formula; symmetry; theory; refractive index n (λ → ∞); ε_inf; refractive index at 589 nm; Δn (long-wavelength limit); refractive-index anisotropy at 589 nm; reciprocal dispersive power
C12H16B2CaO6; P-1; r2SCAN+rVV10 shifted to the HSE06 gap; 1.71; 2.94; 1.75; 0.175; 0.196; 28